r²SCAN run on Ba2IrPdZn6 (Fm-3m) finished: average net Bader charge per Ba atom = 1.29 e, average net Bader charge per Ir atom = -1.42 e, average net Bader charge per Pd atom = -1.09 e, average net Bader charge per Zn atom = -0.01 e
HSE run on MnF3 (P2_1/c) finished: theoretical smallest valence-to-conduction band separation at the same k-point = 2.79 eV